Calculated properties

formula, space group, case, functional, result, measured
skippenite (Bi2TeSe2), R-3m, -, r²SCAN+D4, compression modulus 31 GPa, -
La12GaSn2VO24, R-3, -, DFT (r2SCAN), mean atomic volume 16.9 Å3/atom, -
anatase TiO2, I41/amd, -, r²SCAN+rVV10, shear modulus 62 GPa; tensile modulus 169 GPa, "TiO2 (phase not stated): shear modulus 112 GPa (298 K, isotropic average from single-crystal elastic constants), Young's modulus 283 GPa (298 K, isotropic average from single-crystal elastic constants)"
Co4GaNi5, "Cmmm, orthorhombic", -, DFT (r2SCAN), ρ_calc 9.16 g/cm^3; E_coh per atom 4.60 eV/atom; DOS(EF) 0.659 per eV per atom, -
Ca8In2O11, P1, no spin, DFT (r2SCAN), ρ_calc 4.11 g/cm^3; E_coh per atom 5.36 eV/atom, -
N2Ti3Zn (10-12) surface, "P6_3/mmc, hexagonal", -, DFT (r2SCAN), workfunction 3.42 eV, -
IrLaO3ScSiSr, "P4/nmm, tetragonal", -, DFT (r2SCAN), compression modulus 135 GPa, -
monoclinic Dy2O3, "C2/m, monoclinic", -, DFT-LDA, ⟨γ⟩_Wulff 1.23 J m⁻²; proportion of the equilibrium particle surface occupied by the dominant facet type 25 %; particle flatness (Wulff model) 1.22; particle elongation (Gibbs–Wulff construction) 1.03; sphericity of the Wulff shape 0.89; E_form (5 nm NP) -3.784 eV/atom, -